First-principles data

Interstitial B paired with Ni substituting for Cu in Cu (Fm-3m) (108-site supercell, 3.13 Å apart, sharing 3 host neighbours, B beside 6 Cu) was studied in DFT (r2SCAN), where its shortest boron-copper distance equals 1.94 angstrom.